Formula, Symmetry, Case, Functional, Remark, Highest zone-center phonon frequency [cm⁻¹]
LiNiScSi, "F-43m, cubic", -1.2% biaxial strain in the (001) plane, HSE06, without LO-TO splitting, 468
CdCu2O8V2Zn, "C2/m, monoclinic", "+4.5% biaxial strain in the (001) plane, other dimensions held", r2SCAN, without LO-TO splitting, 832
AsSiTe2Zr2, "P-4m2, tetragonal", +0.75% biaxial strain in the (001) plane, HSE06+D3(BJ), without LO-TO splitting, 358
AgAuHf8Rh2, "I4/mmm, tetragonal", -1% biaxial strain in the (110) plane, r2SCAN, without LO-TO splitting, 179
ZrMo2CN2, Imm2, -, PET-OMat-S (machine-learned potential), without LO-TO splitting, 671
BrCa3ClS2, "Cm, monoclinic", -, r2SCAN, without LO-TO splitting, 285
Al2CaS4, "R-3m, rhombohedral", +1.5% shear strain between [1-100] and [0001], vdW-DF3-opt2, without LO-TO splitting, 575
In4P3As, P-43m, -, r2SCAN, without LO-TO splitting, 315